Experiment gives S (β (monoclinic), P21/c) a formation enthalpy of 0.3 kJ/mol. Within rev-vdW-DF2, S (R-3) is found to have a formation energy of 0.0 eV/atom. Within DFT-PBE, Ca2LaAl4B12 (P4/mmm) is found to have a formation energy of -0.4 eV/atom. Mn2TiO6 (P42/mnm) (transition: Néel) was studied in r2SCAN+U fit to orders, where its Curie-Weiss temperature by the fit to orders equals -79 K. Co4InY (F-43m) (double counting: fixed, kelvin: 600) was studied in PBEsol+DMFT at 600 K with a fixed double counting, where its magnetic ions' share of the states at the poorer edge of the gap by DMFT, taken as 0 if there is no gap or a wide band sets it equals 0.0 %. Within DFT-r2SCAN, BMoNi (Pnma) is found to have a density of 8.98 g/cm³, a cohesive energy of 5.90 eV/atom and a states at Fermi level of 0.593 per eV per atom. Within DFT-HSE06, CsBa2Ta3O10 (Amm2) is found to have a computed least direct gap of 3.51 eV. Within r2SCAN+rVV10, AlCuP2Se6 (R3) is found to have a volume of 23 Å³/atom. B6CaNb2 (P6/mmm) was studied in DFT-PBE, where its volume equals 10 Å³/atom.